- BiMn(10-10) in P6_3/mmc, thickness t = 11.0 Å: PET-OMat-S (machine-learned potential) E_surf 0.64 J m⁻²